DFT results

According to r2SCAN+D3(BJ), V2CdBr6 (C2/m, no. 12) (remark: not the ground state) has a formation energy of -1.37 eV per atom.

According to DFT-PBEsol, Tl2CrFI3 (Immm) has a volume of 29.8 Å³ per atom.